[rev-vdW-DF2] splitting of surface-bound Hf(CH3O)(CH3) into surface-bound Hf(CH3) and CH3O on the Si-terminated (210) face of HfSi (b shortest, a longest): d_TS(Hf-O), breaking bond = 3.24 Å, imaginary frequency of the transition state (magnitude, rigid slab) = 54 1/cm, net atomic Bader charges summed over the adsorbate in the transition state = -0.20 e, zero-point energy correction to the forward activation energy = -0.01 eV